First-principles data

With r2SCAN meta-GGA, we obtain for SnGe₃ (#186) (-1% (0001) biaxial strain) a lowest optical phonon at the zone centre (negative if imaginary) of 41.25 cm⁻¹.
Calculations on Cd3Ga2SnO8 (Cm) (-1.2% biaxial strain in the (001) plane) with DFT-LDA yield a longest distance from Cd to its first shell of neighbours of 2.656 Å and a strain normal to the (001) plane of 1.599 %.